Calculated properties

When MgNi₂P (Pnma) is calculated with r²SCAN, the formation energy from the elements is -0.58 eV/atom. When ScInSn (F4̄3m) is calculated with PET-MAD-S 1.6 (machine-learned potential), the formation energy from the elements is -0.01 eV/atom.